First-principles data

1. germanous chloride (space group P62, no. 171): rev-vdW-DF2 mass density 2.64 g/cc
2. niobium(V) fluoride (space group C2/m, no. 12): r²SCAN mass density 3.52 g/cc, decomposition energy ΔE_d (compound minus competing phases) 22 meV atom⁻¹, crystal binding energy relative to isolated atoms 5.12 eV atom⁻¹ [experiment: NbF5 (monoclinic, C2/m): density 3.54 g/cm³ (single crystal)]
3. OsSeS (space group P213): GGA-PBE mass density 10.06 g/cc, decomposition energy ΔE_d (compound minus competing phases) 18 meV atom⁻¹, crystal binding energy relative to isolated atoms 4.95 eV atom⁻¹, electronic density of states at the Fermi level N(E_F) 0.035 per eV per atom
4. CuMnF4 (space group Pc): r2SCAN+U mass density 4.42 g/cc, decomposition energy ΔE_d (compound minus competing phases) 14 meV atom⁻¹